DFT results

r2SCAN+rVV10 gives the band of the Si-O stretch of OH bonded to Hf and Si (one mode per cell) at the reacting site after the step O-HfCl3* + O → O-HfOCl2* + Cl (earlier: HfCl4 binds at O-H and loses Cl as HCl) on α-cristobalite SiO2(101) with 4.9 single silanols per nm² (1.6 nm² cell) (remark: such values missed their lab check in r2SCAN+rVV10; the product may have lower forms) a ν̃_harm of 804 cm⁻¹.